HgPbBi (P3m1)
functional: LDA
mass density: 12.61 g/cm3
DOS at E_F: 0.51 per eV per atom

cubic lithium copper germanide (Li2CuGe) (Fm-3m, #225)
functional: r2SCAN
mass density: 4.75 g/cm3
energy above the convex hull of competing phases: 205 meV atom⁻¹
E_coh per atom: 2.85 eV per atom
DOS at E_F: 0.28 per eV per atom

orthorhombic GaTeCl (Pnnm, #58)
functional: r2SCAN
heat of formation: -0.86 eV per atom

tetragonal ordered K0.5Li1.5Au (P4/nmm, #129), ISPIN = 1
functional: r2SCAN
mass density: 4.78 g/cm3
E_coh per atom: 2.43 eV per atom
DOS at E_F: 0.354 per eV per atom